{"formula": "low-cristobalite SiO2(101) (single-silanol coverage: 4.9 nm⁻²)", "case": "band of the C-H stretch of CH2 bonded to C and N (mixed with the antisymmetric C-H stretch of CH2 bonded to two C; the highest in wavenumber of 3 such; one mode per cell) at the reacting site after the step O-H* + SiMe3(NC4H8) → O-SiMe2(NC4H8)* + CH4, 1.6 nm² cell", "xc": "r2SCAN+rVV10", "remark": "such values missed their lab check in r2SCAN+rVV10; the product may have lower forms", "harmonic wavenumber [cm⁻¹]": 3115, "anharmonic frequency (Morse estimate) [cm⁻¹]": 2980, "harmonic band position after H → D exchange [cm⁻¹]": 2307}
{"formula": "bixbyite In2O3", "sg": "Ia-3", "case": "O_i–Ti_In complex, charge -1, C1 symmetry, local vibrational mode: the highest of 4", "xc": "HSE06 at r2SCAN's lattice", "remark": "its lab check passed, but had no case like this", "harmonic wavenumber [cm⁻¹]": 833}
{"formula": "clean (111) surface of iridium", "case": "band of the skeletal bend at CH bonded to two C and Co (mixed with the antisymmetric Co-C stretch of CH bonded to two C and Co; the lower in wavenumber of 2 such; 2 modes per cell) at the reacting site after the step CoCp(CO)2 → Co(C5H5)(CO)* + CO*, 1.0 nm² cell", "xc": "rev-vdW-DF2", "remark": "such values missed their lab check in r2SCAN+rVV10; the product may have lower forms", "intensity-weighted band center in the harmonic approximation [cm⁻¹]": 562}
{"formula": "diamond-cubic Ge", "sg": "Fd-3m", "case": "Al on Ge's site next to interstitial F, at the measured lattice, charge -2, C3v symmetry, local vibrational mode: the highest of 2, mainly a stretch of Al-F", "xc": "RPBE", "ω_harm (64-site cell, 1 k-point) [cm⁻¹]": 506}
{"formula": "beta-Si3N4", "sg": "P6_3/m", "case": "Ti_Si–Mg_Si complex, charge -1, C1 symmetry, local vibrational mode: the 2nd highest of 4, mostly of atoms other than the defect's Mg", "xc": "PBEsol at r2SCAN's lattice", "remark": "may lie within the host's longitudinal optical band", "harmonic wavenumber [cm⁻¹]": 1117}
{"formula": "bare Mo(110)", "case": "band of the umbrella of CH3 bonded to three Mo (mixed with the antisymmetric deformation of CH3 bonded to three Mo; one mode per cell) at the reacting site after the step AlMe2(OiPr) → AlMe(OiPr)* + Me*, 1.1 nm² cell", "xc": "GGA-PBEsol", "remark": "such values missed their lab check in r2SCAN+rVV10; the product may have lower forms", "harmonic wavenumber [cm⁻¹]": 1179}
{"formula": "GaN(10-10) surface with each top-layer Ga capped by one NH2 and each top-layer N by one H", "case": "band of the N-H stretch of weakly hydrogen-bonded NH bonded to three Ga (one mode per cell) at the reacting site before the step N-H* + SiMe3(NMe2) → N-SiMe3* + HNMe2, 1.0 nm² cell", "xc": "r2SCAN+rVV10", "harmonic wavenumber [cm⁻¹]": 3329, "harmonic band position after H → D exchange [cm⁻¹]": 2432}
{"formula": "hydroxylated α-Al2O3(0001) surface with 15.3 bridging OH groups per nm²", "case": "gain peak (mostly the antisymmetric C-H stretch of CH3 bonded to Al) in the infrared difference spectrum (after less before, reacting groups only, field normal to the surface, 20 cm-1 line width) of the step O-SiMe3* + Al2Me6 → O-Al2Me5* + SiMe4 (earlier: SiMe3(NMe2) binds at O-H and loses NMe2 as HNMe2), 1.4 nm² cell", "xc": "r2SCAN+rVV10", "remark": "such values missed their lab check in r2SCAN+rVV10; the product may have lower forms", "harmonic wavenumber [cm⁻¹]": 3053}
{"formula": "InP", "case": "Va_In–O_P complex, charge -2, C3v symmetry, local vibrational mode: the highest of 2, 2-fold degenerate", "xc": "r²SCAN", "remark": "the cell may be too small", "harmonic wavenumber [cm⁻¹]": 413, "ω_harm (64-site cell, 1 k-point) [cm⁻¹]": 419, "ω_harm (¹⁶O→¹⁸O at defect O) [cm⁻¹]": 391}
{"formula": "cubic Y2O3", "sg": "Ia-3", "case": "Al on Y's site next to N on O's site, charge +2, C1 symmetry, local vibrational mode: the highest of 5, mainly a stretch of O-N", "xc": "PBEsol at r2SCAN's lattice", "remark": "its lab check passed, but had no case like this", "harmonic wavenumber [cm⁻¹]": 975}
{"formula": "A-type La2O3", "case": "Si_La–N_O complex, charge +2, at a 4-fold site of O, C1 symmetry, local vibrational mode: the 2nd highest of 5, shared by the defect's N and Si", "xc": "RPBE at r2SCAN's lattice", "remark": "its lab check passed, but had no case like this", "harmonic wavenumber [cm⁻¹]": 827}
{"formula": "α-quartz GeO2", "case": "Si_Ge–Si_Ge complex, charge 0, C1 symmetry, local vibrational mode: the 3rd highest of 16", "xc": "HSE06 at r2SCAN's lattice", "remark": "its lab check passed, but had no case like this; may lie within the host's longitudinal optical band", "harmonic wavenumber [cm⁻¹]": 1055}
{"formula": "(-111) facet of monoclinic HfO2 hydroxylated to 2.3 terminal and 2.3 bridging OH sites per nm²", "case": "band of the bend of OH bonded to two Hf (the higher in wavenumber of 2 such; one mode per cell) at the reacting site after the step O-H* + MoF6 → O-MoF5* + HF, 1.3 nm² cell", "xc": "r2SCAN+rVV10", "remark": "such values missed their lab check in r2SCAN+rVV10; other bonds also changed, which the equation doesn't show; the product may have lower forms", "harmonic wavenumber [cm⁻¹]": 1058, "harmonic band position after H → D exchange [cm⁻¹]": 767}
{"formula": "TiN(111), with a full layer of O in the places of the next N, and H on one O in three", "case": "band of the antisymmetric Si-C stretch of CH3 bonded to Si (mixed with the rock of CH3 bonded to Si; 2 modes per cell) at the reacting site after the step O-H* + SiMe3(NMe2) → O-SiMe3* + HNMe2, 0.9 nm² cell", "xc": "rev-vdW-DF2", "remark": "such values missed their lab check in r2SCAN+rVV10; an idealized termination; the product may have lower forms", "intensity-weighted band center in the harmonic approximation [cm⁻¹]": 671}
{"formula": "4H-SiC", "case": "N_i–P_Si complex, 4H polytype, charge +1, C1 symmetry, local vibrational mode: the 3rd highest of 4", "xc": "PBEsol at r2SCAN's lattice", "remark": "may lie within the host's longitudinal optical band", "harmonic wavenumber [cm⁻¹]": 984}
{"formula": "amorphous InGaZnO4 with 6.9 OH per nm²", "case": "band of the O-H stretch of OH bonded to two Zn (one mode per cell) at the reacting site after the step O-H* + O-SiH2(NEt2)* → (O)2SiH2* + HNEt2 (earlier: SiH2(NEt2)2 binds at O-H and loses NEt2 as HNEt2), 1.2 nm² cell", "xc": "rev-vdW-DF2", "remark": "such values missed their lab check in r2SCAN+rVV10; one small patch, and a learned potential made the glass; the product may have lower forms", "harmonic wavenumber [cm⁻¹]": 3638}